r2SCAN meta-GGA run on Y2NiAuAl6 [P4mm] finished: real dielectric function ε1(633 nm) = -1.5, imaginary relative permittivity (2nk) at 633 nm = 24
r2SCAN meta-GGA run on orthorhombic palladium tin selenide PdSnSe [Pca21] finished: real dielectric function ε1(633 nm) = 15, imaginary relative permittivity (2nk) at 633 nm = 32
r2SCAN meta-GGA run on hexagonal calcium zinc silicide CaZnSi [P63/mmc] finished: real dielectric function ε1(633 nm) = 16, imaginary relative permittivity (2nk) at 633 nm = 22
r2SCAN meta-GGA run on YMg2Zn2 [I4/mmm] finished: real dielectric function ε1(633 nm) = -12, imaginary relative permittivity (2nk) at 633 nm = 14
r2SCAN meta-GGA run on La2MgIn [Pmmm] finished: real dielectric function ε1(633 nm) = -5.2, imaginary relative permittivity (2nk) at 633 nm = 24
r2SCAN meta-GGA run on Sc5Ni4Ge4Si2 [Immm] finished: real dielectric function ε1(633 nm) = 6.1, imaginary relative permittivity (2nk) at 633 nm = 22
r2SCAN meta-GGA run on orthorhombic intermetallic Ca6Ag5Al [Immm] finished: real dielectric function ε1(633 nm) = -5.3, imaginary relative permittivity (2nk) at 633 nm = 6.4
r2SCAN meta-GGA run on tetragonal titanium tantalum boride TiTaB4 [I-4m2] finished: real dielectric function ε1(633 nm) = -7.5, imaginary relative permittivity (2nk) at 633 nm = 12